With r2SCAN+rVV10, we obtain for the reaction SiCl2(g) → SiCl2* (addition to dangling bonds; one Si atom bonds to the bare site) at a bare Si atom on otherwise H-covered 2×1 surface of 3C-SiC(001) (a neighbouring Si bears H, 1.52 nm² cell) (remark: this method missed its lab check on barriers; no saddle was found; the barrier from the intact adsorbed state is unknown) a ΔE‡ (from the start of the path) of 0.00 eV.

With LAK on r2SCAN geometries, we obtain for a Ga atom (bonded to 4 O; 2.94 Å from the defect) at an O vacancy with one H 4.3 Å away (charge -1; as H on metal; the missing O was bonded to 1 In and 2 Ga; the metals nearest to the vacant site are Ga at 1.6 Å, Ga at 1.7 Å, In at 1.8 Å, Ga at 2.7 Å and Ga at 4.2 Å) in amorphous indium gallium oxide with an atomic In:Ga ratio of 1:1 (remark: such values missed their lab check; a learned potential made the glass; metals trap two of the electrons, and in HSE06 such forms are almost never as stable as charge +1) a C_Q(⁷¹Ga) of 9.9 MHz.

With r2SCAN+rVV10, we obtain for the etch step *AlF + HF(g) → *AlF-F + H (on 1 O) (HF splitting its H-F bond; once the site has reacted with 1 HF) on bare a-Al2O3 (at a site with one Al that starts bonded to F at 1.66, O at 1.71, O at 1.79 and O at 1.83 Å, 1.11 nm² cell) (remark: one patch of a glass that a learned potential made) a Al-F distance at the transition state (a bond that the reaction forms) of 2.25 Å, a scissile F–H bond length in the transition structure of 1.10 Å and a lower limit of the transition-state imaginary vibrational frequency of 252 1/cm.

Calculations on an O atom (bonded to 3 Al at 1.77 to 1.92 Å; 3.2 Å from the defect's centre; 3.2 Å into the amorphous Al2O3 from the interface) at an O vacancy with added H (charge +1; 0.9 Å into the amorphous Al2O3 from the interface) in a stack of β-phase Ga2O3(-201) with an amorphous Al2O3 overlayer with HSE06 ΔSCF (remark: atoms' shifts narrowly missed their lab check; one small model of the interface; the glass has partly ordered; includes this model's interface dipole) yield a ΔBE of the O 1s level relative to the mean β-Ga2O3 line without the defect of 0.54 eV.

With HSE06 on r2SCAN geometries, we obtain for an O atom (bonded to 1 Ga and 3 Zn; to 1 Ga and 2 Zn without the defect; 2.52 Å from the defect) at interstitial H (charge -1; as H on metal; nearest metals Zn at 1.7 Å, Zn at 1.7 Å, Ga at 2.6 Å, Ga at 3.0 Å and Zn at 3.4 Å) in amorphous Ga-Zn oxide (Ga:Zn = 1:1) (remark: such values missed their lab check; a learned potential made the glass; the structure isn't a minimum in HSE06; usually not the lowest form at this charge) a nuclear quadrupole coupling constant C_Q of ¹⁷O of 2.53 MHz.

Calculations on the surface reaction Si2H6* → SiH3SiH2* + H* over CoSi(100) (Co/Si termination) at a Me-amd coverage of 3.2 per nm² (1.56 nm² cell, Me-amd: N,N'-dimethylacetamidinate) with harmonic transition-state theory on RPBE//rev-vdW-DF2 (remark: the layer has a lower arrangement that the search missed) yield a log10(reaction probability per collision from the gas) at 300 °C, site blocking by the layer ignored of -15.2.

With DD-RSH-CAM, we obtain for the point defect Br_{C} in monoclinic B4C (space group Cm, monoclinic) (on the 2a site with 4 B neighbours at a mean 1.56 Å) (remark: this charge state isn't settled) a Br–B nearest-neighbour bond length for charge -2 of 1.94 Å, an off-center displacement of Br (charge state -2) of 0.41 Å, a Br–B nearest-neighbour bond length for charge -3 of 1.95 Å and an off-center displacement of Br (charge state -3) of 0.42 Å.

With r2SCAN on r2SCAN+rVV10 geometries, we obtain for the reaction Ga-O + HBr → Ga-Br + H-O of one molecule with one Ga-O bond in glassy InGaZnO4 (at one 1.87 Å bond picked for a low transition state, with the attacked Ga bonded to 5 O, and the leaving O to 2 Ga and 1 Zn at angles of 115° and 123° to the bond) (remark: the same calculation in r2SCAN+rVV10 missed its lab check on reaction energies; a learned potential made the glass; other bonds change too; the search is unsure in glasses with a metal; the molecule falls apart with no barrier; the attacked bond doesn't fully break; includes a lasting rearrangement of the glass) a reaction energy ΔE referenced to the isolated molecule and the bare glass, negative if favorable of 0.08 eV.

With LC-ωPBE-D3(BJ)/SMD//B3LYP-D4, we obtain for Zn–O bond scission in Zn(OH)(H2O)2–OGa(OH)2(H2O) by the HF2⁻ ion in water (cluster model of In-, Ga-, Zn- or Sn-based oxides like IGZO or ITO) (3 further explicit waters, etchant at 1 mol/L, a path on which the metal first binds the new group) (remark: this method missed its lab check; another path, with a much lower barrier, may be taken instead; rough, as its top isn't a saddle; the metal has fewer neighbors than in many solids, so may react far more easily than its film; the metal may hold too few waters; ωB97M-V's barriers on metals are below measured ones; forms with a further bridge, which can be much lower, were left out) a Δ‡G at 25 °C (greatest increase from the reactants or any preceding local minimum) of 22.4 kJ/mol and a log10 of the Eyring rate constant per bond (s⁻¹) at 25 °C and 1 M etchant of 8.9.

With DD-r2SCAN, we obtain for the Ca_{Al}-Si_{Al} associate in 2H-AlN (in its lowest form at each charge) (remark: not checked against measurements) an Ω_rel at q = 0 of 8.6 Å³, a formation energy sensitivity to equibiaxial tensile strain in the (001) plane for the defect with charge 0, ∂E_form/∂ε of -232 meV/%, a dE_f/dε for uniaxial stress ∥ [100] (ε > 0 in tension, q = 0, min. over orientations) of -106 meV/% and a strain sensitivity of the defect formation energy under [100] uniaxial tensile stress, signed maximum over orientations (q = 0) of -71 meV/%.

With PBEsol, we obtain for an atomic C adsorbate on the (110)-oriented surface of cubic RuAl (space group Pm-3m, cubic) (unreconstructed, with the step along [1-11], on the vicinal (5 4 -1) surface with terraces 10.9 Å wide, one C per 10.3 Å of step, with C at the step, bonded to 1 Ru of the step's edge, 1 Ru of the terrace, 1 Ru of the step's foot and 1 Al of the step's foot) a z − z(unrelaxed step edge) of -0.85 Å, an in-plane offset Δx from the unrelaxed step edge in the step-down direction of 1.96 Å and a minimum C-Ru distance of 1.94 Å.

With B3LYP-D4/C-PCM, we obtain for the first transition state in the aqueous cleavage of the Si-O bond of Si(GeH3)3-OH (a cluster model of SiGe) by HF (3 further explicit waters, etchant at 1 mol/L, associative path; at this point: Si-F forms and 2 H transfers) a length of the Si–O bond to the leaving group of 1.711 Å, a modulus of the imaginary frequency ωi of 266 1/cm, an internuclear distance of the nascent Si–F bond of 1.921 Å and a forming bond–leaving group bond angle of 85 degrees.

With HISS, we obtain for an O dangling bond (backed by three Hf) with added H near the interface of amorphous HfO2 on monolayer MoS2 (1.5 Å into the amorphous HfO2 from interface 2) (remark: one site in one model; shallow levels aren't counted; a lower structure may be missing) a charge state stable throughout the bandgap of single-layer MoS2 of 0.00 e.

With PBE0-D3(BJ)/SMD//B3LYP-D4, we obtain for F⁻-induced Si–Si bond scission in the silicon model cluster Si(OH)3–SiF3 in water (3 further explicit waters, etchant at 1 mol/L, associative path) (remark: this method missed its lab check) a complexation free energy at 25 °C (reactant complex minus separated reactants) of -1.1 kJ/mol, a free energy of the Si–F bond-forming transition state TS1 relative to the isolated reactants at 25 °C of 28.3 kJ/mol, a Gibbs free energy of the first intermediate (adduct) relative to the separated reactants at 25 °C of -7.6 kJ/mol, a Gibbs free energy of TS2 (Si–Si bond cleavage) relative to the separated reactants at 25 °C of 14.7 kJ/mol, a ΔG(separated reactants → Int2) at 25 °C, with the bond cleaved and a new substituent on the central atom of -16.1 kJ/mol and a Gibbs energy at 25 °C of the third activated complex (formation of the Si–O bond and transfer of hydrogen) taking the separated reactants as zero of -16.5 kJ/mol.

With r2SCAN+rVV10//rev-vdW-DF2, we obtain for CH3CH2I* → CH2CH2I* + H* on Ru(0001) precovered with 4.9 I/nm² (1.02 nm² cell) (remark: the same calculation in rev-vdW-DF2 missed its lab check on clean surfaces' barriers) a barrier height from the adsorbed reactant to the transition state of 1.08 eV and a transition-state energy referenced to the vapor-phase reactant of 0.20 eV.

With rev-vdW-DF2, we obtain for an ordered monolayer of the amine C10H6F17N (R-NH2 → RNH2*, R = 1H,1H,2H,2H-perfluorodecyl) on bare CoSi2(111), ending in a Si-Co-Si trilayer (2.73 molecules per nm², 1 per cell) (remark: this kind of calculation missed its lab check; such tilts were far too large) a tilt angle of the tails relative to the surface normal of 47 degrees.